HgHf₃B₄ [Pmmm, orthorhombic] was studied in DFT-r2SCAN, where its crystal density equals 12.82 g/cm^3, its ΔE vs. competing phases equals 51 meV/atom, its E_coh per atom equals 6.33 eV/atom and its density of states at the Fermi level equals 0.11 per eV per atom.
AuCa [Pm3̄m, cubic] was studied in DFT-r2SCAN, where its crystal density equals 8.40 g/cm^3, its ΔE vs. competing phases equals 38 meV/atom, its E_coh per atom equals 3.57 eV/atom and its density of states at the Fermi level equals 0.66 per eV per atom.
AlLi₃F₆ [R3̄, rhombohedral] was studied in DFT-PBEsol, where its crystal density equals 2.79 g/cm^3.
Within r2SCAN+D4, NbSCl [P3̄m1, trigonal] is found to have a crystal density of 4.48 g/cm^3.